1. anatase (titanium dioxide), Y_{Ti} defect, net spin 2 μB at charge +1 and 1 μB at charge 0: HSE06 (remark: the same atoms are lower as another defect; the host also self-traps holes; from an extrapolated curve; such barriers missed their lab check, and real ones can be far lower) classical activation energy for hole capture at charge 0, from the CC diagram 0.04 eV, Marcus barrier for valence-band hole capture by the 0 charge state 0.05 eV